Computed values

| formula | symmetry | case | theory | remark | result |
|---|---|---|---|---|---|
| amorphous GaZnO_x (Ga/Zn = 1/2) | - | Zn atom (neighbours O at 1.97, 2.02, 2.13 and 2.24 Å; H at 1.64 Å; nearest metal Zn at 2.57 Å; 1.64 Å from the defect) at interstitial H (charge -1; as H on metal; nearest metals Zn at 1.6 Å, Zn at 1.7 Å, Zn at 2.3 Å, Zn at 2.5 Å and Ga at 2.9 Å) | HSE06 ΔSCF on r2SCAN geometries | not checked against measurements; a learned potential made the glass; usually not the lowest form at this charge; without the cell's charged background, about 0.2 eV higher per unit of positive charge | core-level Zn 2p binding-energy shift (relative to its element's mean in the defect-free film) -0.18 eV |
| loss of H⁺ from [TaO(C6H4O2)(OH)2(H2O)]⁻ to give [TaO(C6H4O2)(OH)3]²⁻ in aqueous solution | - | ligand, in any protonation state: catecholate | DLPNO-CCSD(T)/CBS//B3LYP-D4 plus ωB97M-V/SMD solvation with no outer waters and a literature proton hydration energy | the same calculation in ωB97M-V/SMD missed its lab check; the method's mean absolute error on like measurements is 4.4 log units | pKa at 25 °C 13.0 |
| bare GaN(11-20) | - | neutral B atom on Ga's site, lateral cell area of 1.14 nm² | r2SCAN+rVV10 | this method missed its lab check | segregation energy from the fifth atomic layer to the top atomic layer (negative if favourable) -2.12 eV; segregation energy from the fifth atomic layer to the second atomic layer (negative if favourable) -0.37 eV; segregation energy from the fifth atomic layer to the third atomic layer (negative if favourable) 0.01 eV; segregation energy from the fifth atomic layer to the fourth atomic layer (negative if favourable) -0.09 eV |
| a single Mo adatom at a close-packed step of Ta(110) | - | - | transition-state theory on r2SCAN+rVV10 with PBEsol's prefactor | this method missed its lab check on barriers; the program warned about an electronic state; the slab's magnetism may be an artefact; the prefactor is assumed, and may be tenfold off | rate per path of descending the step by exchange (25 °C) 5.1e+06 s⁻¹; rate per path of descending the step by exchange (100 °C) 7e+07 s⁻¹; rate per path of descending the step by exchange (250 °C) 1.4e+09 s⁻¹; rate per path of descending the step by exchange (400 °C) 7.2e+09 s⁻¹ |
| gaseous AlH(nPr) | - | name: hydrido(propyl)aluminium | G0W0@ωB97X-D3(BJ)//ωB97X-D3(BJ) | not checked against measurements | binding energy of occupied level 13 (counted from the highest, with levels of like energy grouped) 22.0 eV; binding energy of occupied level 14 (counted from the highest, with levels of like energy grouped) 24.9 eV |
| NbP | I41md | free-standing 0.67 nm thick (100) film, 4 atomic layers, with 2.6 F atoms/nm² adsorbed in an ordered layer on the top face | PBEsol on rescaled r2SCAN geometries | - | density of states at the Fermi level (per atom of the conductor) 0.547 states/(eV atom) |
| V2AlC | P63/mmc | B trapped at a vacancy of C, B next to 6 V, including the vacancy's formation, B taken from α-rhombohedral B, removed C referred to the pure element | PBEsol on rescaled r2SCAN geometries | not checked against measurements | solution energy (without zero-point energy) 0.81 eV |
| gaseous NbF5(thf)⁺ | - | doublet, in loosely held pieces, cation of: pentafluoro(tetrahydrofuran)niobium | ωB97X-D3(BJ) | - | Hirshfeld charge on the Nb atom 1.18 e; least positive Hirshfeld charge on one F atom -0.29 e; most positive Hirshfeld charge on one F atom -0.19 e; Hirshfeld spin population on the Nb atom 0.00; Hirshfeld spin population on each F atom 0.00 |
| amorphous InGaO_x (In/Ga = 1/1) | - | O atom (bonded to 1 In and 2 Ga; 3.35 Å from the defect) at an O vacancy (charge +2; the missing O was bonded to 3 Ga; nearest metals Ga at 2.0 Å, Ga at 2.2 Å, Ga at 2.3 Å, Ga at 3.2 Å and In at 3.5 Å) | r2SCAN | such values missed their lab check; a learned potential made the glass | quadrupole coupling C_Q of ¹⁷O 5.50 MHz; field-gradient asymmetry η 0.58 |
| fluorite calcium difluoride | - | missing F atom, total magnetic moment 1 μB for q = 0 and 0 μB for q = -1 | r2SCAN | - | mass-weighted displacement ΔQ between the charge states (0/-1) 1.98 amu^½ Å; largest displacement of an atom between the charge states (0/-1) 0.12 Å |
| dissociation of RuH2(PF3)4* into RuH2(PF3)3* and PF3* on the Al-terminated RuAl(100) slab precovered by C2H5 at 4.3 per nm² | - | lateral cell area: 1.61 nm² | RPBE//rev-vdW-DF2 | an adsorbed state may be short-lived; only a state on top of the layer, and a chemisorbed one may have been missed; the barrier may be too high, as the path starts above the reactants' lowest state; the reactant is unbound in this method, so this means little | activation barrier from the adsorbed reactant 3.57 eV |
| a-In–Ga–Zn–O with cation ratio In:Ga:Zn = 2:1:3 | - | Zn atom (bonded to 5 O; 3.63 Å from the defect) at an O vacancy holding one H (charge -1; as H on metal; the missing O was bonded to 1 In and 3 Zn; nearest metals Zn at 2.0 Å, Zn at 2.2 Å, In at 2.2 Å, Zn at 2.4 Å and Zn at 3.2 Å) | LAK on r2SCAN geometries | such values missed their lab check; a learned potential made the glass; it may ionize in a larger cell; metals trap two of the electrons, and in HSE06 such forms are almost never as stable as charge +1 | quadrupole coupling C_Q of ⁶⁷Zn -33.6 MHz |
| amorphous InZnO_x (In/Zn = 1/2) | - | Zn atom (neighbours O at 1.90, 1.91 and 1.96 Å; H at 1.71 Å; nearest metal Zn at 2.88 Å; 1.71 Å from the defect) at an O vacancy holding one H (charge -1; as H on metal; the missing O was bonded to 3 In and 2 Zn; nearest metals In at 1.8 Å, Zn at 2.1 Å, In at 2.3 Å, In at 2.8 Å and Zn at 2.9 Å) | LAK ΔSCF on r2SCAN geometries | not checked against measurements; a learned potential made the glass; it may ionize in a larger cell; metals trap two of the electrons, and in HSE06 such forms are almost never as stable as charge +1; without the cell's charged background, about 0.2 eV higher per unit of positive charge | core-level Zn 2p binding-energy shift (relative to its element's mean in the defect-free film) 0.23 eV |
| α-quartz SiO2(10-10) with 7.6 vicinal silanols per 100 Å² | - | etch step (*O)3SiF + H2O(g) → (*O)2SiF(OH) + *OH (H2O breaking the Si-O back bond), 1.31 nm² slab model | transition-state theory on HSE06-D3(BJ)//r2SCAN+rVV10 with a CCSD(T) cluster correction | r2SCAN+rVV10 missed its lab check on barriers | log10 of the rate of crossing the barrier in s⁻¹ (from the gas at 1 Torr, per free site, 250 °C) -8.6; log10 of the rate of crossing the barrier in s⁻¹ (from the gas at 1 Torr, per free site, 600 °C) -4.5; log10 of the rate constant of crossing the barrier in s⁻¹ (from the adsorbed state, 25 °C) -17.0; log10 of the rate constant of crossing the barrier in s⁻¹ (from the adsorbed state, 250 °C) -4.6; log10 of the rate constant of crossing the barrier in s⁻¹ (from the adsorbed state, 600 °C) 2.0 |
| bare monoclinic-phase HfO2 (001) substrate | - | O atom (bonded to C, and to Hf of the surface) of intact adsorbed HCOOH, adsorbed at a surface density of 0.95 × 10¹⁴ per cm² | r2SCAN+rVV10 | the surface is metastable, as it has a lower form; at best metastable, as a reacted form is lower; a bond of the surface opens | bond length O-C 1.34 Å; bond length O-Hf (to the surface) 1.99 Å; height above the adsorbate-free surface's top heavy atom 0.5 Å |
| hydroxylated monoclinic ZrO2(-111), with 4.5 bridging OH per nm² | - | reaction O-Ti(NMe2)3* + H2O → O-Ti(NMe2)2(OH)* + HNMe2 (co-reactant's ligand exchange; following O-H* + Ti(NMe2)4 → O-Ti(NMe2)3* + HNMe2; the grafted Ti is bonded to two O of the surface), lateral cell size 1.33 nm² | transition-state theory on r2SCAN+rVV10 | this method missed its lab check on barriers; a higher saddle may lie on the way; a lower path may exist; the barrier may be largely the molecule's release from another site | log10 of the rate of crossing the barrier in s⁻¹ (from the gas at 1 Torr, per free site, 300 °C) -0.1; log10 of the rate of crossing the barrier in s⁻¹ (from the gas at 1 Torr, per free site, 400 °C) 0.1; log10 of the rate constant of crossing the barrier in s⁻¹ (from the adsorbed state, 100 °C) -5.2; log10 of the rate constant of crossing the barrier in s⁻¹ (from the adsorbed state, 200 °C) -1.5; log10 of the rate constant of crossing the barrier in s⁻¹ (from the adsorbed state, 300 °C) 0.9; log10 of the rate constant of crossing the barrier in s⁻¹ (from the adsorbed state, 400 °C) 2.7 |
| gaseous RuH(chd)F(CO)2 | - | chd: 1,3-cyclohexadiene | ωB97X-D3(BJ) | - | dipole moment 3.94 D |
| a-In–Ga–Zn–O with cation ratio In:Ga:Zn = 1:3:6 | - | O atom (bonded to 3 Ga and 1 Zn at 1.86 to 2.29 Å), defect-free, melt-quenched sample 5 | r2SCAN with semicore states | such values missed their lab check; a learned potential made the glass | quadrupole coupling C_Q of ¹⁷O 2.79 MHz |
| p(2×2) asymmetric-dimer phase of bare Ge(100) | - | band of the skeletal bend at Ge bonded to three Ge and N (mixed with the motion of the slab's own bonds; skeletal bend at N bonded to two C and Ge; one mode per cell) at the reacting site after the step Hf(NMe2)4 → Hf(NMe2)3* + NMe2*, A_cell = 1.3 nm² | r2SCAN+rVV10 | the product may have lower forms | share of the named motion in the band 30 % |
| the reaction AlH2(CH3)* → AlH(CH3)* + H* on Al-terminated NiAl(100) | - | - | r2SCAN+rVV10//rev-vdW-DF2 | the same calculation in rev-vdW-DF2 missed its lab check | activation barrier from the adsorbed reactant 0.47 eV; energy of the transition state relative to the gas-phase reactant -2.59 eV |
| bare aluminum (111) substrate | - | band of the skeletal bend at CH bonded to two C and Ru (mixed with the antisymmetric Ru-C stretch of CH bonded to two C and Ru; the lower in wavenumber of 2 such; 2 modes per cell) at the reacting site after the step RuCp2 → Ru(C5H5)* + C5H5*, A_cell = 1.1 nm² | PBEsol | such values missed their lab check in r2SCAN+rVV10; the product may have lower forms | harmonic wavenumber (intensity-weighted mean) 565 cm-1 |
| Al2O3 on In-terminated InP(001) | - | P atom (bonded to 1 P at 2.36 Å and 3 In at 2.46 to 2.57 Å; bonded to the added P; 2.2 Å into the InP from the interface) at P on In's site (charge 0; 0.4 Å into the InP from the interface) in a stack | r2SCAN ΔSCF on HSE06 geometries | atoms' shifts narrowly missed their lab check; one small model of the interface; this charge may be bound only by the small cell | core-level P 2p binding-energy shift (relative to the same atom without the defect) 0.10 eV |
| wurtzite AlN with 16.7% Zn and 16.7% Si on the cation sublattice | - | +3% biaxially strained (0001) film, disorder represented by a single Al32Zn8Si8N48 SQS, concerted polarization flip through the flat-layered hexagonal structure | r2SCAN+rVV10 | this method missed its lab check; real films switch at far lower fields | intrinsic coercive field from the path's steepest slope (forward) 31.3 MV/cm; intrinsic coercive field from the path's steepest slope (backward) 31.4 MV/cm |
| a Ge dangling bond (backed by two Si and one Ge) near the interface of SiO2 on relaxed Si0.75Ge0.25(001) | - | 1.4 Å into the Si0.75Ge0.25 from interface 1, total charge 0, reaction: Ge• + HF → Ge-F + H | HISS | one path at one site in one model; the released atom ends up bonded, not free; not checked against measurements | forward barrier 1.98 eV; reverse barrier 1.30 eV; reaction energy (final less initial state) 0.68 eV |
| zincblende Al0.67Sc0.33N with 8.33% of the cations replaced by Zn and 8.33% of the anions by O | - | σ = 0, single SQS configuration, Al28Sc16Zn4N44O4 | r2SCAN+rVV10 | - | mean Bader charge of Al 2.48 e; mean Bader charge of Sc 1.88 e; mean Bader charge of Zn 1.08 e; mean Bader charge of N -2.23 e; mean Bader charge of O -1.45 e |
| Ta at the Σ5 (310)[001] symmetric tilt grain boundary in fcc Ir | - | occupying Ir lattice sites, 4.28 solutes per nm² | LAK + Landauer transport | the same calculation in r2SCAN missed its lab check on pure metals' clean boundaries; may not be converged | specific resistance added to the clean boundary's 0.207 fΩ m²; specific resistance 1.03 fΩ m²; mean electron reflection probability 67.4 %; Landauer conductance per area 0.6567 ×10¹⁵ S/m² |
| gaseous ZnMe(nPr) | - | name: methyl(propyl)zinc | G0W0@ωB97X-D3(BJ)//ωB97X-D3(BJ) | not checked against measurements | binding energy of occupied level 2 (counted from the highest, with levels of like energy grouped) 11.0 eV; binding energy of occupied level 3 (counted from the highest, with levels of like energy grouped) 11.9 eV; binding energy of occupied level 4 (counted from the highest, with levels of like energy grouped) 11.9 eV; binding energy of occupied level 5 (counted from the highest, with levels of like energy grouped) 12.8 eV; binding energy of occupied level 6 (counted from the highest, with levels of like energy grouped) 13.4 eV; binding energy of occupied level 7 (counted from the highest, with levels of like energy grouped) 13.7 eV |
| beta-Ga2O3 | C2/m | Ba on Ga's site, tetrahedral Ga site, charge -1, no free-carrier scattering, averaged over directions | HSE06 (partly with r2SCAN force constants) + T-matrix and Boltzmann transport | the same calculation in r2SCAN missed its lab check on dopants that give free carriers; the defect's scattering is probably a little low | threshold defect concentration (lowering the lattice thermal conductivity at 300 K by 10%) 8.9e+18 cm⁻³; threshold defect concentration (lowering the lattice thermal conductivity at 300 K by 50%) 1.8e+20 cm⁻³ |
| •C≡Si3 center with S added close to the SiO2/4H-SiC{0001} interface | - | 0.9 Å inside 4H-SiC from interface 2, SiO2/4H-SiC on the (000-1) C face | TASK | one site in one model; a lower structure may be missing; its depth differs with its charge; the same calculation in HSE06 missed its lab check | transition level above valence band of 4H-SiC (+1/0) 0.34 eV; transition level above valence band of 4H-SiC (0/-1) 1.73 eV |
| amorphous In-Zn oxide (In:Zn = 1:5) | - | Zn atom (neighbours O at 1.95, 1.95, 1.98 and 2.17 Å; nearest metal Zn at 2.86 Å; 2.96 Å from the defect) at interstitial H (charge +1; as a hydroxyl; nearest metals Zn at 2.4 Å, Zn at 2.5 Å, Zn at 2.5 Å, Zn at 2.6 Å and In at 2.7 Å) | r2SCAN ΔSCF | not checked against measurements; a learned potential made the glass; without the cell's charged background, about 0.2 eV higher per unit of positive charge | core-level Zn 2p binding-energy shift (relative to its element's mean in the defect-free film) -0.09 eV |
| wolfram | Pm-3n | migration of the Si interstitial | PBEsol on r2SCAN geometries | not checked against measurements | solution energy at the highest saddle (against bulk Si) 5.27 eV |
| wurtzite-type AlN doped with titanium on 8.33% of the cation sites and carbon on 8.33% of the anion sites | - | 0 GPa, one Al44Ti4C4N44 quasirandom supercell, spatially uniform +P to −P switching through P6_3/mmc | r2SCAN+rVV10 | - | mean travel of the anions relative to the cations 1.143 Å; effective charge of an anion over its travel -3.06 e |